Computed values

We ran r2SCAN with spin–orbit coupling + Boltzmann transport with a constant mean free path on Na3AgIn2 (space group Fd-3m) (r2SCAN structure) (remark: not checked against measurements) and found that its transverse orbital magnetoresistance Δρ/ρ (averaged over three axes, with field times mean free path at 100 T nm) is 4.4 %, its transverse orbital magnetoresistance Δρ/ρ (averaged over three axes, with field times mean free path at 1000 T nm) is 61 %, its longitudinal orbital magnetoresistance Δρ/ρ (averaged over three axes, with field times mean free path at 100 T nm) is 2.5 % and its longitudinal orbital magnetoresistance Δρ/ρ (averaged over three axes, with field times mean free path at 1000 T nm) is 29 %. We ran r2SCAN + Boltzmann transport with a constant mean free path on hexagonal LiYGa4 (space group P-6m2) (structure optimized with r2SCAN) (remark: not checked against measurements) and found that its transverse orbital magnetoresistance Δρ/ρ (averaged over three axes, with field times mean free path at 100 T nm) is 2.6 %, its transverse orbital magnetoresistance Δρ/ρ (averaged over three axes, with field times mean free path at 1000 T nm) is 150 %, its longitudinal orbital magnetoresistance Δρ/ρ (averaged over three axes, with field times mean free path at 100 T nm) is 0.27 % and its longitudinal orbital magnetoresistance Δρ/ρ (averaged over three axes, with field times mean free path at 1000 T nm) is 5.6 %. We ran r2SCAN with spin–orbit coupling + Boltzmann transport with a constant mean free path on tetragonal Hf3Ge2 (space group P4/mbm) (structure optimized with r2SCAN) (remark: not checked against measurements) and found that its transverse orbital magnetoresistance Δρ/ρ (averaged over three axes, with field times mean free path at 100 T nm) is 1.2 %, its transverse orbital magnetoresistance Δρ/ρ (averaged over three axes, with field times mean free path at 1000 T nm) is 32 %, its longitudinal orbital magnetoresistance Δρ/ρ (averaged over three axes, with field times mean free path at 100 T nm) is 0.28 % and its longitudinal orbital magnetoresistance Δρ/ρ (averaged over three axes, with field times mean free path at 1000 T nm) is 5.4 %. We ran r2SCAN + Boltzmann transport with a constant mean free path on tetragonal Lu2CoGa8 (space group P4/mmm) (structure optimized with r2SCAN) (remark: not checked against measurements) and found that its transverse orbital magnetoresistance Δρ/ρ (averaged over three axes, with field times mean free path at 100 T nm) is 2.6 %, its transverse orbital magnetoresistance Δρ/ρ (averaged over three axes, with field times mean free path at 1000 T nm) is 54 %, its longitudinal orbital magnetoresistance Δρ/ρ (averaged over three axes, with field times mean free path at 100 T nm) is 1.2 % and its longitudinal orbital magnetoresistance Δρ/ρ (averaged over three axes, with field times mean free path at 1000 T nm) is 14 %. When monoclinic NbTe2 (space group C2/m) (r2SCAN structure, axes b < c < a) is calculated with r2SCAN with spin–orbit coupling + Boltzmann transport with a constant mean free path (remark: not checked against measurements; without dispersion, so weakly bound layers or chains may lie too far apart), the transverse orbital magnetoresistance Δρ/ρ (averaged over three axes, with field times mean free path at 100 T nm) is 2.8 %, the transverse orbital magnetoresistance Δρ/ρ (averaged over three axes, with field times mean free path at 1000 T nm) is 60 %, the longitudinal orbital magnetoresistance Δρ/ρ (averaged over three axes, with field times mean free path at 100 T nm) is 1.8 % and the longitudinal orbital magnetoresistance Δρ/ρ (averaged over three axes, with field times mean free path at 1000 T nm) is 30 %. We ran HSE06 + Boltzmann transport with a constant mean free path on hexagonal Zr5CuSb3 (space group P63/mcm) (structure optimized with r2SCAN) (remark: not checked against measurements) and found that its transverse orbital magnetoresistance Δρ/ρ (averaged over three axes, with field times mean free path at 100 T nm) is 3.1 %, its transverse orbital magnetoresistance Δρ/ρ (averaged over three axes, with field times mean free path at 1000 T nm) is 61 %, its longitudinal orbital magnetoresistance Δρ/ρ (averaged over three axes, with field times mean free path at 100 T nm) is 1.6 % and its longitudinal orbital magnetoresistance Δρ/ρ (averaged over three axes, with field times mean free path at 1000 T nm) is 24 %. When orthorhombic Ca2Zn3Sn6 (space group Cmcm) (r2SCAN-optimized geometry with lattice parameters c < a < b) is calculated with HSE06 + Boltzmann transport with a constant mean free path (remark: not checked against measurements), the transverse orbital magnetoresistance Δρ/ρ (averaged over three axes, with field times mean free path at 100 T nm) is 10 %, the transverse orbital magnetoresistance Δρ/ρ (averaged over three axes, with field times mean free path at 1000 T nm) is 200 %, the longitudinal orbital magnetoresistance Δρ/ρ (averaged over three axes, with field times mean free path at 100 T nm) is 4.5 % and the longitudinal orbital magnetoresistance Δρ/ρ (averaged over three axes, with field times mean free path at 1000 T nm) is 54 %. We ran HSE06 + Boltzmann transport with a constant mean free path on orthorhombic NbIrSi (space group Pnma) (r²SCAN geometry, b < a < c setting) (remark: not checked against measurements) and found that its transverse orbital magnetoresistance Δρ/ρ (averaged over three axes, with field times mean free path at 100 T nm) is 2.0 %, its transverse orbital magnetoresistance Δρ/ρ (averaged over three axes, with field times mean free path at 1000 T nm) is 77 %, its longitudinal orbital magnetoresistance Δρ/ρ (averaged over three axes, with field times mean free path at 100 T nm) is 0.96 % and its longitudinal orbital magnetoresistance Δρ/ρ (averaged over three axes, with field times mean free path at 1000 T nm) is 22 %. We ran LAK + Boltzmann transport with a constant mean free path on BaAl2Si2 (space group Cmcm) (r2SCAN structure, axes a < c < b) (remark: not checked against measurements) and found that its transverse orbital magnetoresistance Δρ/ρ (averaged over three axes, with field times mean free path at 100 T nm) is 3.4 %, its transverse orbital magnetoresistance Δρ/ρ (averaged over three axes, with field times mean free path at 1000 T nm) is 100 %, its longitudinal orbital magnetoresistance Δρ/ρ (averaged over three axes, with field times mean free path at 100 T nm) is 1.2 % and its longitudinal orbital magnetoresistance Δρ/ρ (averaged over three axes, with field times mean free path at 1000 T nm) is 13 %. When BaPtSi3 (space group I4mm) (r2SCAN structure) is calculated with PBEsol + Boltzmann transport with a constant mean free path (remark: not checked against measurements), the transverse orbital magnetoresistance Δρ/ρ (averaged over three axes, with field times mean free path at 100 T nm) is 1.3 %, the transverse orbital magnetoresistance Δρ/ρ (averaged over three axes, with field times mean free path at 1000 T nm) is 36 %, the longitudinal orbital magnetoresistance Δρ/ρ (averaged over three axes, with field times mean free path at 100 T nm) is 0.63 % and the longitudinal orbital magnetoresistance Δρ/ρ (averaged over three axes, with field times mean free path at 1000 T nm) is 15 %. When hexagonal Y2RhSi3 (space group P63/mmc) (structure optimized with r2SCAN) is calculated with PBEsol + Boltzmann transport with a constant mean free path (remark: not checked against measurements), the transverse orbital magnetoresistance Δρ/ρ (averaged over three axes, with field times mean free path at 100 T nm) is 5.2 %, the transverse orbital magnetoresistance Δρ/ρ (averaged over three axes, with field times mean free path at 1000 T nm) is 110 %, the longitudinal orbital magnetoresistance Δρ/ρ (averaged over three axes, with field times mean free path at 100 T nm) is 2.3 % and the longitudinal orbital magnetoresistance Δρ/ρ (averaged over three axes, with field times mean free path at 1000 T nm) is 25 %. When MgNi6Ge6 (space group P6/mmm) (r2SCAN structure) is calculated with HSE06 + Boltzmann transport with a constant mean free path (remark: not checked against measurements), the transverse orbital magnetoresistance Δρ/ρ (averaged over three axes, with field times mean free path at 100 T nm) is 3.1 %, the transverse orbital magnetoresistance Δρ/ρ (averaged over three axes, with field times mean free path at 1000 T nm) is 73 %, the longitudinal orbital magnetoresistance Δρ/ρ (averaged over three axes, with field times mean free path at 100 T nm) is 1.6 % and the longitudinal orbital magnetoresistance Δρ/ρ (averaged over three axes, with field times mean free path at 1000 T nm) is 26 %. We ran LAK + Boltzmann transport with a constant mean free path on hexagonal Mg3Ir (space group P63cm) (structure optimized with r2SCAN) (remark: not checked against measurements) and found that its transverse orbital magnetoresistance Δρ/ρ (averaged over three axes, with field times mean free path at 100 T nm) is 8.5 %, its transverse orbital magnetoresistance Δρ/ρ (averaged over three axes, with field times mean free path at 1000 T nm) is 110 %, its longitudinal orbital magnetoresistance Δρ/ρ (averaged over three axes, with field times mean free path at 100 T nm) is 3.3 % and its longitudinal orbital magnetoresistance Δρ/ρ (averaged over three axes, with field times mean free path at 1000 T nm) is 33 %. We ran HSE06 + Boltzmann transport with a constant mean free path on YPt2Sn (space group P63/mmc) (r2SCAN structure) (remark: not checked against measurements) and found that its transverse orbital magnetoresistance Δρ/ρ (averaged over three axes, with field times mean free path at 100 T nm) is 1.3 %, its transverse orbital magnetoresistance Δρ/ρ (averaged over three axes, with field times mean free path at 1000 T nm) is 34 %, its longitudinal orbital magnetoresistance Δρ/ρ (averaged over three axes, with field times mean free path at 100 T nm) is 0.95 % and its longitudinal orbital magnetoresistance Δρ/ρ (averaged over three axes, with field times mean free path at 1000 T nm) is 25 %. When trigonal Pd2In3 (space group P-3m1) (structure optimized with r2SCAN) is calculated with HSE06 + Boltzmann transport with a constant mean free path (remark: not checked against measurements), the transverse orbital magnetoresistance Δρ/ρ (averaged over three axes, with field times mean free path at 100 T nm) is 1.0 %, the transverse orbital magnetoresistance Δρ/ρ (averaged over three axes, with field times mean free path at 1000 T nm) is 34 %, the longitudinal orbital magnetoresistance Δρ/ρ (averaged over three axes, with field times mean free path at 100 T nm) is 0.50 % and the longitudinal orbital magnetoresistance Δρ/ρ (averaged over three axes, with field times mean free path at 1000 T nm) is 11 %. We ran LAK + Boltzmann transport with a constant mean free path on orthorhombic Pd3P (space group Pnma) (r2SCAN-optimized geometry with lattice parameters c < a < b) (remark: not checked against measurements) and found that its transverse orbital magnetoresistance Δρ/ρ (averaged over three axes, with field times mean free path at 100 T nm) is 2.0 %, its transverse orbital magnetoresistance Δρ/ρ (averaged over three axes, with field times mean free path at 1000 T nm) is 46 %, its longitudinal orbital magnetoresistance Δρ/ρ (averaged over three axes, with field times mean free path at 100 T nm) is 1.0 % and its longitudinal orbital magnetoresistance Δρ/ρ (averaged over three axes, with field times mean free path at 1000 T nm) is 19 %. When Li4La3Ge4 (space group Immm) (r2SCAN structure, axes a < b < c) is calculated with HSE06 + Boltzmann transport with a constant mean free path (remark: not checked against measurements), the transverse orbital magnetoresistance Δρ/ρ (averaged over three axes, with field times mean free path at 100 T nm) is 2.9 %, the transverse orbital magnetoresistance Δρ/ρ (averaged over three axes, with field times mean free path at 1000 T nm) is 58 %, the longitudinal orbital magnetoresistance Δρ/ρ (averaged over three axes, with field times mean free path at 100 T nm) is 1.1 % and the longitudinal orbital magnetoresistance Δρ/ρ (averaged over three axes, with field times mean free path at 1000 T nm) is 17 %. We ran LAK + Boltzmann transport with a constant mean free path on rhombohedral nickel carbide (structure optimized with r2SCAN) (remark: not checked against measurements) and found that its transverse orbital magnetoresistance Δρ/ρ (averaged over three axes, with field times mean free path at 100 T nm) is 1.3 %, its transverse orbital magnetoresistance Δρ/ρ (averaged over three axes, with field times mean free path at 1000 T nm) is 31 %, its longitudinal orbital magnetoresistance Δρ/ρ (averaged over three axes, with field times mean free path at 100 T nm) is 0.64 % and its longitudinal orbital magnetoresistance Δρ/ρ (averaged over three axes, with field times mean free path at 1000 T nm) is 13 %. We ran HSE06 + Boltzmann transport with a constant mean free path on tetragonal Pt5AgP (space group P4/mmm) (structure optimized with r2SCAN) (remark: not checked against measurements; the lattice has imaginary phonons at 295 K in one or more functionals) and found that its transverse orbital magnetoresistance Δρ/ρ (averaged over three axes, with field times mean free path at 100 T nm) is 2.0 %, its transverse orbital magnetoresistance Δρ/ρ (averaged over three axes, with field times mean free path at 1000 T nm) is 52 %, its longitudinal orbital magnetoresistance Δρ/ρ (averaged over three axes, with field times mean free path at 100 T nm) is 0.70 % and its longitudinal orbital magnetoresistance Δρ/ρ (averaged over three axes, with field times mean free path at 1000 T nm) is 17 %. When orthorhombic Y2ReC2 (space group Pnma) (r²SCAN geometry, b < a < c setting) is calculated with PBEsol + Boltzmann transport with a constant mean free path (remark: not checked against measurements), the transverse orbital magnetoresistance Δρ/ρ (averaged over three axes, with field times mean free path at 100 T nm) is 2.7 %, the transverse orbital magnetoresistance Δρ/ρ (averaged over three axes, with field times mean free path at 1000 T nm) is 48 %, the longitudinal orbital magnetoresistance Δρ/ρ (averaged over three axes, with field times mean free path at 100 T nm) is 1.2 % and the longitudinal orbital magnetoresistance Δρ/ρ (averaged over three axes, with field times mean free path at 1000 T nm) is 22 %. When Zr2NiAs2 (space group P63/mmc) (r2SCAN structure) is calculated with LAK + Boltzmann transport with a constant mean free path (remark: not checked against measurements), the transverse orbital magnetoresistance Δρ/ρ (averaged over three axes, with field times mean free path at 100 T nm) is 3.1 %, the transverse orbital magnetoresistance Δρ/ρ (averaged over three axes, with field times mean free path at 1000 T nm) is 110 %, the longitudinal orbital magnetoresistance Δρ/ρ (averaged over three axes, with field times mean free path at 100 T nm) is 1.4 % and the longitudinal orbital magnetoresistance Δρ/ρ (averaged over three axes, with field times mean free path at 1000 T nm) is 19 %. We ran HSE06 + Boltzmann transport with a constant mean free path on orthorhombic NbNiSi (space group Pnma) (r²SCAN geometry, b < a < c setting) (remark: not checked against measurements) and found that its transverse orbital magnetoresistance Δρ/ρ (averaged over three axes, with field times mean free path at 100 T nm) is 2.7 %, its transverse orbital magnetoresistance Δρ/ρ (averaged over three axes, with field times mean free path at 1000 T nm) is 54 %, its longitudinal orbital magnetoresistance Δρ/ρ (averaged over three axes, with field times mean free path at 100 T nm) is 1.8 % and its longitudinal orbital magnetoresistance Δρ/ρ (averaged over three axes, with field times mean free path at 1000 T nm) is 29 %. We ran HSE06 + Boltzmann transport with a constant mean free path on tetragonal hafnium diantimonide (space group P4/nmm) (structure optimized with r2SCAN) (remark: not checked against measurements) and found that its transverse orbital magnetoresistance Δρ/ρ (averaged over three axes, with field times mean free path at 100 T nm) is 1.8 %, its transverse orbital magnetoresistance Δρ/ρ (averaged over three axes, with field times mean free path at 1000 T nm) is 60 %, its longitudinal orbital magnetoresistance Δρ/ρ (averaged over three axes, with field times mean free path at 100 T nm) is 0.64 % and its longitudinal orbital magnetoresistance Δρ/ρ (averaged over three axes, with field times mean free path at 1000 T nm) is 8.8 %. We ran r2SCAN + Boltzmann transport with a constant mean free path on CsCl-type YTl (space group Pm-3m) (r2SCAN structure) (remark: not checked against measurements) and found that its transverse orbital magnetoresistance Δρ/ρ (averaged over three axes, with field times mean free path at 100 T nm) is 0.69 %, its transverse orbital magnetoresistance Δρ/ρ (averaged over three axes, with field times mean free path at 1000 T nm) is 39 %, its longitudinal orbital magnetoresistance Δρ/ρ (averaged over three axes, with field times mean free path at 100 T nm) is 0.37 % and its longitudinal orbital magnetoresistance Δρ/ρ (averaged over three axes, with field times mean free path at 1000 T nm) is 17 %.